DFT results

compound; space group; system; theory; result
VAsO₅; P1̄; (001)-plane biaxial strain: +3%; r²SCANh; calculated bandgap 2.33 eV
cadmium mercury telluride (CdHg₅Te₆); C2; -; DFT (PBE); effective mass of electrons 0.28 m₀